Simulation summary

Cs2CaI2Cl2 in I4/mmm; r²SCAN; crystallographic density D_x 3.186 g/cc; mean NN distance 2.991 Å; a-axis length 6.206 Å; lattice constant c 17.07 Å; mean shortest distance from I to any other atom 3.103 Å; mean shortest distance from Cl to any other atom 2.677 Å
Na2Zn2PAs in P-6m2; r²SCAN; crystallographic density D_x 3.787 g/cc; mean NN distance 2.623 Å; a-axis length 4.082 Å; lattice constant c 8.589 Å; mean bond length between the Na site and its 12 nearest neighbours 3.188 Å
RuZn3 in Pmmm; r²SCAN; crystallographic density D_x 9.003 g/cc; mean NN distance 2.607 Å; a-axis length 2.652 Å; unit-cell parameter b 3.887 Å; lattice constant c 5.319 Å; mean bond length between the Zn site and its 12 nearest neighbours 2.692 Å
MoZn2Al in P4/mmm; r²SCAN; crystallographic density D_x 7.410 g/cc; mean NN distance 2.661 Å; a-axis length 3.764 Å; lattice constant c 4.013 Å; mean bond length between the Mo site and its 12 nearest neighbours 2.721 Å
CdZnGeO4 in Imma; r²SCAN; crystallographic density D_x 6.424 g/cc; mean NN distance 1.961 Å; a-axis length 6.035 Å; unit-cell parameter b 6.056 Å; lattice constant c 8.896 Å; mean bond length between the Ge site and its 6 nearest neighbours 1.955 Å
BaPdNiSi in R3m; r²SCAN; crystallographic density D_x 6.459 g/cc; mean NN distance 2.642 Å; a-axis length 4.170 Å; lattice constant c 16.92 Å; mean bond length between the Si site and its 6 nearest neighbours 2.449 Å
PtCu in P4/nmm; r²SCAN; crystallographic density D_x 15.97 g/cc; mean NN distance 2.550 Å; a-axis length 2.758 Å; lattice constant c 7.070 Å; mean bond length between the Pt site and its 12 nearest neighbours 2.733 Å; vs experiment: PtCu (hongshiite, R-3m): density = 15.63 g/cm³
Pb3ZnSSe3 in Amm2; HSE06; crystallographic density D_x 7.047 g/cc; mean NN distance 2.658 Å; a-axis length 4.234 Å; unit-cell parameter b 11.45 Å; lattice constant c 9.292 Å; mean shortest distance from Se to any other atom 2.559 Å
LuTaN2 in P63/mmc; r²SCAN; crystallographic density D_x 13.80 g/cc; mean NN distance 2.249 Å; a-axis length 3.131 Å; lattice constant c 10.88 Å; mean bond length between the Lu site and its 6 nearest neighbours 2.289 Å
Pt2CuLi in Fm-3m; r²SCAN; crystallographic density D_x 14.65 g/cc; mean NN distance 2.569 Å; a-axis length 5.933 Å; mean bond length between the Li site and its 8 nearest neighbours 2.569 Å
Hg3ZnSe2Te2 in Amm2; r²SCAN; crystallographic density D_x 7.319 g/cc; mean NN distance 2.642 Å; a-axis length 4.406 Å; unit-cell parameter b 8.898 Å; lattice constant c 12.51 Å; mean bond length between the Hg site and its 4 nearest neighbours 2.749 Å
Zr2Co2BiSb in P-4m2, periodic 2/2 multilayer; r²SCAN; crystallographic density D_x 9.123 g/cc; mean NN distance 2.640 Å; a-axis length 4.330 Å; lattice constant c 12.25 Å; average distance between Bi and its 4 nearest neighbours 2.671 Å; average distance between Sb and its 4 nearest neighbours 2.634 Å